Calculated properties

When Nb on W's site beside C on S's site in free-standing monolayer 2H-WS2 is calculated with rev-vdW-DF2 (remark: not checked against measurements), the binding energy (positive if they attract) (between neutral defects) is -0.05 eV.